crystal	space group	case	theory	remark	result
alpha-aluminium oxide	-	silicon replacing aluminum paired with magnesium replacing aluminum, charge +1, spin 1/2, about C1 symmetry, nucleus: O with 3 Al at 1.85 to 1.92 Å and 1 Mg at 2.09 Å, 2.68 Å from the atom with the most spin	DD-PBE0 on HSE06 geometries	-	isotropic ¹⁷O hyperfine coupling a -3.07 MHz; axial ¹⁷O hyperfine coupling b (A∥ = a + 2b) -4.08 MHz; quadrupole coupling eQVzz/h of ¹⁷O 3.08 MHz; net spin on the atom (in its Voronoi cell) 0.020 electrons
hafnium dioxide	Pca2_1	oxygen monovacancy paired with magnesium replacing hafnium, charge +1, spin 1/2, on the O site with 3 Hf at a mean 2.10 Å, about C1 symmetry, nucleus: O with 4 Hf at 2.14 to 2.21 Å, 2.69 Å from the atom with the most spin	HSE06 hybrid DFT	this charge is never the stable one; the electron may be partly the host's own	isotropic ¹⁷O hyperfine coupling a -4.43 MHz; axial ¹⁷O hyperfine coupling b (A∥ = a + 2b) -4.61 MHz; quadrupole coupling eQVzz/h of ¹⁷O -1.76 MHz; field-gradient asymmetry η 0.39; net spin on the atom (in its Voronoi cell) 0.023 electrons; net s spin on the atom (in its PAW sphere) 0.001 electrons